First-principles data

When Ti$_{2}$PdPtZn$_{2}$In$_{2}$ (P$\bar{4}$m2, #115) is calculated with MS-PBEl, the density of states N(E) averaged over approximately E$_{F}$ ± 0.2 eV is 0.459 states/eV per atom.
We ran HISS on Ba2Zn2GeSn (P-6m2) and found that its density of states N(E) averaged over approximately E$_{F}$ ± 0.2 eV is 0.189 states/eV per atom.
We ran r²SCAN on TaZrSi4 (Cm) and found that its density of states N(E) averaged over approximately E$_{F}$ ± 0.2 eV is 0.441 states/eV per atom, its ħω_p (directional average) is 3.789 eV and its product of resistivity and electron mean free path, averaged over directions is 17.09 10⁻¹⁶ Ω m².
When Mg$_{2}$Ge (P$\bar{6}$2m, #189) is calculated with r²SCAN, the density of states N(E) averaged over approximately E$_{F}$ ± 0.2 eV is 0.187 states/eV per atom.
We ran AM05 on La$_{3}$AlO (Pm$\bar{3}$m, #221) (in the unit cell of La$_{3}$SnO) (remark: doubtful) and found that its density of states N(E) averaged over approximately E$_{F}$ ± 0.2 eV is 0.615 states/eV per atom.
We ran r2SCAN+rVV10 on TiNb$_{2}$Mn$_{3}$ (P4/mmm, #123) (uniaxial strain ∥ [100]: +0.5%) and found that its density of states N(E) averaged over approximately E$_{F}$ ± 0.2 eV is 0.523 states/eV per atom, its spin polarization near the Fermi level is -47.65 % and its maximum spin magnetic moment on a single atom is 0.542 μB.
When Ti$_{3}$HfCN$_{3}$ (P4/mmm, #123) is calculated with GGA-PBEsol, the density of states N(E) averaged over approximately E$_{F}$ ± 0.2 eV is 0.372 states/eV per atom, the G$_{H}$ is 195.8 GPa, the Hill Young's modulus E$_{H}$ is 476.9 GPa, the stiffness matrix element C11 is 617.5 GPa, the stiffness matrix element C12 is 123.1 GPa and the stiffness matrix element C13 is 127.0 GPa.
We ran HSE on Nb2AlC (R-3m) and found that its density of states N(E) averaged over approximately E$_{F}$ ± 0.2 eV is 0.441 states/eV per atom and its average electron speed at the Fermi level is 5.030 10⁵ m/s.
We ran HSE on TiNiZnIn (F$\bar{4}$3m, #216) and found that its density of states N(E) averaged over approximately E$_{F}$ ± 0.2 eV is 0.392 states/eV per atom, its average electron speed at the Fermi level is 5.381 10⁵ m/s, its G$_{H}$ is 44.50 GPa, its Hill Young's modulus E$_{H}$ is 119.8 GPa, its stiffness matrix element C11 is 157.8 GPa and its stiffness matrix element C12 is 115.9 GPa.
When BaMg2Au2 (I4/mmm) is calculated with HSE03+SOC, the density of states N(E) averaged over approximately E$_{F}$ ± 0.2 eV is 0.422 states/eV per atom.
When CaCdYZn (P4mm) is calculated with DFT-LDA, the density of states N(E) averaged over approximately E$_{F}$ ± 0.2 eV is 0.789 states/eV per atom and the average electron speed at the Fermi level is 3.576 10⁵ m/s.
When Ti$_{2}$InN (R$\bar{3}$m, #166) is calculated with optB88-vdW, the density of states N(E) averaged over approximately E$_{F}$ ± 0.2 eV is 0.625 states/eV per atom and the average electron speed at the Fermi level is 2.365 10⁵ m/s.
When PtRh$_{2}$Al$_{4}$ (Cmmm, #65) is calculated with rSCAN, the density of states N(E) averaged over approximately E$_{F}$ ± 0.2 eV is 0.310 states/eV per atom.
We ran DFT-LDA on AsP (P-3m1) (remark: doubtful: it relaxed to a cell whose proportions differ from the given one's by over 8%) and found that its density of states N(E) averaged over approximately E$_{F}$ ± 0.2 eV is 0.176 states/eV per atom and its average electron speed at the Fermi level is 8.334 10⁵ m/s.
When VMoPd (P4/nmm, #129) is calculated with HSE, the density of states N(E) averaged over approximately E$_{F}$ ± 0.2 eV is 0.682 states/eV per atom.
When InAuNiSn (P3m1, #156) (+1.5% (11$\bar{2}$0) biaxial strain) is calculated with r²SCAN, the density of states N(E) averaged over approximately E$_{F}$ ± 0.2 eV is 0.509 states/eV per atom, the average electron speed at the Fermi level is 7.550 10⁵ m/s, the ħω_p (directional average) is 6.919 eV, the product of resistivity and electron mean free path, averaged over directions is 9.192 10⁻¹⁶ Ω m² and the half-trace of the in-plane stress tensor (compression negative) is 1.784 GPa.
We ran WC on Lu$_{3}$TlC (Pm$\bar{3}$m, #221) (in the unit cell of La$_{3}$TlC) and found that its density of states N(E) averaged over approximately E$_{F}$ ± 0.2 eV is 0.163 states/eV per atom.
We ran rev-vdW-DF2 on LaRu (Pm$\bar{3}$m, #221) (in the unit cell of YRu) and found that its density of states N(E) averaged over approximately E$_{F}$ ± 0.2 eV is 0.742 states/eV per atom and its average electron speed at the Fermi level is 5.533 10⁵ m/s.
We ran r²SCAN on Ti$_{3}$Mo$_{2}$Zn (P4/mmm, #123) and found that its density of states N(E) averaged over approximately E$_{F}$ ± 0.2 eV is 1.124 states/eV per atom, its ħω_p (directional average) is 5.216 eV, its in-plane Drude plasma frequency is 5.676 eV, its Drude plasma energy ħω_p along the c axis is 4.148 eV, its product of resistivity and electron mean free path, averaged over directions is 7.661 10⁻¹⁶ Ω m² and its basal-plane ρλ is 6.349 10⁻¹⁶ Ω m².
We ran r2SCAN-L on Ag$_{2}$LaZn$_{3}$ (P6/mmm, #191) and found that its density of states N(E) averaged over approximately E$_{F}$ ± 0.2 eV is 0.525 states/eV per atom.
When Sc$_{2}$HfMn (P4/mmm, #123) is calculated with r²SCAN (remark: doubtful: it relaxed to a cell whose proportions differ from the given one's by over 8%), the density of states N(E) averaged over approximately E$_{F}$ ± 0.2 eV is 1.292 states/eV per atom, the average electron speed at the Fermi level is 2.421 10⁵ m/s, the spin polarization near the Fermi level is -24.90 % and the maximum spin magnetic moment on a single atom is 3.869 μB.
We ran DFT-LDA on SrCaCu$_{2}$ (Amm2, #38) and found that its density of states N(E) averaged over approximately E$_{F}$ ± 0.2 eV is 0.530 states/eV per atom and its average electron speed at the Fermi level is 5.257 10⁵ m/s.
When BaMgAu2Ga2 (P-3m1) is calculated with r2SCAN+D3(BJ), the density of states N(E) averaged over approximately E$_{F}$ ± 0.2 eV is 0.404 states/eV per atom.
When Al$_{2}$B$_{2}$N$_{2}$SbAs (Cm, #8) (in the unit cell of Ga$_{2}$B$_{2}$N$_{2}$SbAs) is calculated with r²SCAN, the density of states N(E) averaged over approximately E$_{F}$ ± 0.2 eV is 0.035 states/eV per atom.